vdW-DF-cx gives the Pt$_{\mathrm{Au}}$ defect (14-fold site) in CaAu$_{6}$Si$_{2}$ (P4/mmm) (1/24 substitution) a DOS within ~0.4 eV of E$_{F}$ of 0.276 states/eV per atom.
hybrid DFT (HSE06) gives Co$_{2}$LiGe (P4/mmm) a DOS within ~0.4 eV of E$_{F}$ of 0.276 states/eV per atom.
rev-vdW-DF2 predicts that the neutral v$_{\mathrm{V}}$ defect (next to 2 Rh and 6 V) in V$_{8}$Rh (I4/mmm) (27-atom supercell) has a DOS within ~0.4 eV of E$_{F}$ of 1.238 states/eV per atom.
vdW-DF3-opt2 gives the neutral V$_{\mathrm{Ag}}$ defect (next to 9 Ag and 3 Cu) in Ag$_{2}$Cu$_{3}$Al$_{2}$ (R3m) (28-atom supercell) a DOS within ~0.4 eV of E$_{F}$ of 0.318 states/eV per atom.